We ran transition-state theory on HSE06-D3(BJ)//r2SCAN+rVV10 (no better than guessing on published processes) on the initial uptake of bis(cyclopentadienyl)dihydridomolybdenum with no inhibitor on Cu2O(100) with 5.6 bridging OH per nm² (a model of copper's native oxide) versus amorphous SiO2 with 4.1 OH per nm² (precursor at 10 Pa) (remark: r2SCAN+rVV10 missed its lab check on sticking probabilities; first steps on ideal surfaces, not a film's selectivity; one patch of a glass that a learned potential made; the slab has a lower form; this approach missed its lab check on selectivity; uptake on SiO2 may be too high; uptake on oxidised Cu may be too low) and found that its log10 of the uptake rate ratio, surface-oxidized Cu versus SiO2, 350 °C is -6.4.